Simulation summary

r2SCAN with HSE06 band edges run on hexagonal Sr4Nb2O9 [P6_3/m, No. 176], Mn_Nb finished: ZPL energy for electron capture by the 0 charge state = 3.64 eV, lattice relaxation energy for electron capture by the 0 charge state = 1.00 eV, mean energy of the phonons coupled to electron capture by a center of charge 0 = 68 meV, Huang–Rhys factor S (lower bound, electron capture, q = 0) = 14.7, classical electron capture barrier for charge state 0 = 1.75 eV, luminescence band maximum for radiative capture of an electron by the defect with charge 0 = 2.64 eV